Within PBE, a slab cut parallel to the (0001) plane of silica (about 7 Å thick, with Se for the outermost O) is found to have a CBM depth below vacuum of 4.10 eV.
Within PBE+D3, a free-standing 2D crystal of Hg2GeO4 (#70) (2 layers) is found to have a CBM depth below vacuum of 4.49 eV.
the GaBO2S(010) surface (#46) (9.0 Å film) was studied in HSE06@PBE, where its CBM depth below vacuum equals 4.86 eV.
Within PBE, the hafnium germanate(100) surface (#119) (3.8 Å film) is found to have a CBM depth below vacuum of 4.44 eV.
A slab cut parallel to the (11-20) plane of Na2HCl (about 7 Å thick ({110} on the underlying cubic axes), with Br for the outermost Cl) was studied in LDA, where its CBM depth below vacuum equals 2.03 eV.
A sheet of BSb was studied in PBE, where its CBM depth below vacuum equals 4.17 eV.
the cesium hexafluorobromate(11-20) surface (#148) (4.0 Å film) was studied in PBEsol, where its CBM depth below vacuum equals 4.44 eV.
The (100) surface of tetragonal YOF (P4/nmm) (7.6 Å film) was studied in HSE06@PBE, where its CBM depth below vacuum equals 1.10 eV.
the GaAl4P2Sb3(11-20) surface (#160) (6.2 Å film) was studied in PBEsol, where its CBM depth below vacuum equals 5.01 eV.
A free-standing 2D crystal of Mg3ICl5 (#157) (2 layers) was studied in r²SCAN+rVV10, where its CBM depth below vacuum equals 1.89 eV.
the Cd3ZnSe2Te2(010) surface (#8) (6.6 Å film) was studied in HSE06@PBE, where its CBM depth below vacuum equals 3.76 eV.
Within PBEsol, the InGaAsSb(11-20) surface (#156) (6.4 Å film) is found to have a CBM depth below vacuum of 4.57 eV.